Computed values

| formula | space group | case | theory | result |
|---|---|---|---|---|
| chalcopyrite SnZnP2 | No. 122 | - | r2SCAN+rVV10 | largest principal value of the r2SCAN BTE lattice thermal conductivity tensor at 300 K 41.02 W/m·K; κ_L enhancement of the isotopically pure crystal over natural abundance at 300 K in r2SCAN with van der Waals interactions 15.1 % |
| trigonal Ga2Ca2SeS4 | No. 164 | - | r2SCAN+rVV10 | largest principal value of the r2SCAN BTE lattice thermal conductivity tensor at 300 K 10.64 W/m·K |
| Cu2CdSiTe2S2 | Fmm2 | temperature: 300 | r2SCAN meta-GGA | largest principal value of the r2SCAN BTE lattice thermal conductivity tensor at 300 K 2.59 W/m·K; r2SCAN-BTE orientationally averaged lattice thermal conductivity at 300 K in the isotopically pure limit 2.31 W/m·K; Γ_4ph/Γ_total of heat-carrying phonons at 300 K (r2SCAN, BTE) 17.9 %; κ-weighted median phonon MFP (r2SCAN, BTE, 300 K) 56.4 nm; a-axis lattice thermal conductivity at 300 K (r2SCAN, phonon BTE) 2.41 W/m·K; lattice thermal conductivity along the b axis at 300 K (BTE, r2SCAN) 2.59 W/m·K |
| chalcopyrite CuBSe2 | - | - | r2SCAN meta-GGA | largest principal value of the r2SCAN BTE lattice thermal conductivity tensor at 300 K 7.97 W/m·K |
| Pr2SeS2 | Pnma | temperature: 300 | r2SCAN meta-GGA | largest principal value of the r2SCAN BTE lattice thermal conductivity tensor at 300 K 4.11 W/m·K; r2SCAN-BTE orientationally averaged lattice thermal conductivity at 300 K in the isotopically pure limit 3.14 W/m·K; Γ_4ph/Γ_total of heat-carrying phonons at 300 K (r2SCAN, BTE) 5.2 %; κ-weighted median phonon MFP (r2SCAN, BTE, 300 K) 26.0 nm; a-axis lattice thermal conductivity at 300 K (r2SCAN, phonon BTE) 2.85 W/m·K; lattice thermal conductivity along the b axis at 300 K (BTE, r2SCAN) 4.11 W/m·K |
| ZnBeTe2 | I-42d | temperature: 300 | r2SCAN meta-GGA | largest principal value of the r2SCAN BTE lattice thermal conductivity tensor at 300 K 16.26 W/m·K; r2SCAN-BTE orientationally averaged lattice thermal conductivity at 300 K in the isotopically pure limit 16.85 W/m·K; proportion of the scattering of heat-conducting phonons due to four-phonon processes at 300 K with the r²SCAN meta-GGA 9.4 %; κ-weighted median phonon MFP (r2SCAN, BTE, 300 K) 181.7 nm; a-axis lattice thermal conductivity at 300 K (r2SCAN, phonon BTE) 16.26 W/m·K; lattice thermal conductivity along the b axis at 300 K (BTE, r2SCAN) 16.26 W/m·K |
| Ca3Al2Sn2SiO12 | I41/acd | - | r2SCAN meta-GGA | largest principal value of the r2SCAN BTE lattice thermal conductivity tensor at 300 K 7.28 W/m·K |
| TiSn7O16 | Immm | - | r2SCAN meta-GGA | largest principal value of the r2SCAN BTE lattice thermal conductivity tensor at 300 K 24.69 W/m·K |